Computed values

| Crystal | Symmetry | Case | Functional | Result |
|---|---|---|---|---|
| BaMgCdBiSb | P2/m, No. 10 | - | HSE06 | theoretical energy gap 0.83 eV |
| Cd2Se3S | P2_1, No. 4 | - | r²SCAN | bulk elastic modulus 59 GPa |
| PdGeSe | P213 | - | HSE06 | theoretical min. direct gap 0.65 eV |
| Li4Ti4Ni5Ge5 | I-4, No. 82 | temperature: 600, bands: hse06, doping: 21 | Boltzmann transport at a constant relaxation time (r2SCAN's bands fitted to HSE06's, with spin-orbit coupling) | n-type Seebeck coefficient S (CRTA, n = 10²¹ cm⁻³, T = 600 K) -136 μV/K; electron conductivity effective mass at n = 10²¹ cm⁻³ and 600 K 1.64 mₑ; Nv*K* at 600 K for an electron density of 10²¹ cm⁻³ 2.1; power factor S²σ at optimal electron doping at 600 K for a relaxation time of 10 fs 32.4 μW/(cm K²); maximum n-type power factor along the best axis at 600 K (τ = 10 fs) 56.6 μW/(cm K²); thermoelectric power factor (PF) anisotropy ratio, best/worst axis, with electron doping optimized for the best axis (T = 600 K) 2.8 |
| Rh2Ir | P6_3/mmc, No. 194 | - | r²SCAN | imaginary part of the interband dielectric function averaged over 800–2500 nm 93.6; average C_abs/V of a small sphere in water (λ = 700–1350 nm) 1.4 μm² per μm³; average C_abs/V of a small sphere in water (λ = 400–700 nm) 6.7 μm² per μm³ |
| Ga7Te10 | R32 | - | HSE06 | theoretical energy gap 1.59 eV |
| TlGeTe2 | Pbam | - | r2SCAN+rVV10 | net spin moment 0.00 μB/atom |
| NaLiMnTe2 | P3m1 | - | r2SCAN+rVV10 | net spin moment 0.00 μB/atom |
| Tl4PdI6 | P4/mnc, No. 128 | (111) face | r2SCAN+rVV10 | E_surf 0.25 J/m² |
| YOF | P2/c, No. 13 | temperature: 300 | r²SCAN | isotope-pure κph at T = 300 K, averaged over directions (BTE, r2SCAN) 2.42 W/(m K); τ_4ph⁻¹/τ_tot⁻¹ for heat-carrying modes (r2SCAN-BTE, T = 300 K) 8.3 %; phonon mean-free-path at a normalised accumulated thermal conductivity of 0.5 at 300 K (Peierls–Boltzmann equation, r²SCAN) 21.8 nm |
| TiRhPt6BeSi | Cmmm, No. 65 | - | r²SCAN | theoretical energy gap 0.00 eV |
| KNaTaNbO4 | P3m1, No. 156 | temperature: 300 | Boltzmann equation in PET-MAD, on a structure that the potential relaxed and DFT didn't | relative coherence contribution to the lattice thermal conductivity at 300 K (BTE, machine-learned potential) 0.52 %; relative contribution of four-phonon processes to the scattering of heat-carrying modes at 300 K, from the Boltzmann transport equation with a machine-learned potential 10.1 %; Λ50 at 300 K (phonon BTE, MLIP) 42.5 nm; a-axis lattice thermal conductivity at 300 K (BTE, machine-learned potential) 33.40 W/(m K); κL along b at 300 K (BTE, MLIP) 33.40 W/(m K); MLIP-based BTE lattice thermal conductivity along c at 300 K 4.41 W/(m K) |